Formula  Symmetry  Method  Np spin moment magnitude (with SOC) [Bohr magnetons]  Total spin magnetic moment with spin-orbit coupling [μB per formula unit]
Rb₃ScNp₂S₆  C2/m  r²SCAN+rVV10  3.47  7.73